{"formula": "HfNbO4", "sg": "Pmn21", "case": "at 2 GPa", "xc": "GGA-PBE", "a-axis lattice constant [Å]": 3.103, "lattice constant b [Å]": 9.725, "c [Å]": 4.884, "ρ [g/cm³]": 7.557, "mean distance to the closest neighbouring atom [Å]": 2.041, "mean distance between the niobium site and the 6 closest atoms [Å]": 2.071}
{"formula": "Cd5HgS3Te3", "sg": "P3m1", "case": "+1% isotropic strain within the (11-20) plane", "xc": "r²SCAN", "V/N [Å3/atom]": 30.5}